DFT results

Calculations on monoclinic La₄N₂S₃ in #15 with r²SCAN yield a volume of 23.8 Å3/atom.
With r²SCAN, we obtain for monoclinic Na₂YBiTe₂Se₂ in #10 a hole conductivity effective mass (directional harmonic mean) of 0.601 m0, a maximum zone-centre vibrational frequency of the computational cell of 189.9 cm⁻¹ and a ΔE_mix vs. P2/m Na₂YBiSe₄ and P2/m Na₂YBiTe₄ of 18.04 meV per atom.
With r²SCAN, we obtain for triclinic BeAl₂Te₂Se₂ in #1 an average high-frequency dielectric constant of 6.395 and a n∞ (orientational average) of 2.529.
With PET-MAD-S 1.6+D3(BJ) (machine-learned potential), we obtain for rhombohedral GaAlPAs in #160 a lowest zone-center optical phonon frequency (negative if imaginary) of 73.79 cm⁻¹.
With HSE06, we obtain for monoclinic CdZn₃S₂Te₂ in #6 a lowest zone-center optical phonon frequency (negative if imaginary) of 46.16 cm⁻¹.
Calculations on rhombohedral CaTlSeI in #160 with r2SCAN+rVV10 yield a computed energy gap of 2.41 eV.
Calculations on orthorhombic La₂Y₂O₄TeSe in #38 ((001)-plane biaxial strain: +2%) with GAM yield an average high-frequency dielectric constant of 7.050 and a n∞ (orientational average) of 2.655.
With r²SCAN, we obtain for Sr2AlNbO6 in I4/m (remark: doubtful) a hole conductivity effective mass (directional harmonic mean) of 1.168 m0, a polycrystalline shear modulus in the Voigt-Reuss-Hill approximation of 116.7 GPa, an isotropic Young's modulus in the Voigt–Reuss–Hill (VRH) scheme of 289.3 GPa, a single-crystal elastic constant C11 of 347.3 GPa and a single-crystal elastic constant C12 of 89.98 GPa.
With LDA, we obtain for tetragonal HfTiAu₂ in #99 ((001)-plane biaxial strain: -0.75%) a volume of 17.0 Å3/atom.
With HSE06, we obtain for rhombohedral In₂Ga₂Al₃Sb₇ in #160 a computed lowest direct band-gap energy E_dir of 0.595 eV.
With PBEsol, we obtain for tetragonal HfV₄Mo₃ in #123 a lowest zone-center optical phonon frequency (negative if imaginary) of 108.2 cm⁻¹, a 300 K lattice-scattering resistivity in the basal plane of 25.07 μΩ cm, a phonon resistivity ρph parallel to c at T = 300 K of 26.41 μΩ cm, a total EPC strength λ of 1.033 and a 300 K electron mean free path of 2.634 nm.
With PBEsol, we obtain for orthorhombic Cs₂MgI₃Cl in #71 a formation energy per atom of -1.65 eV/atom.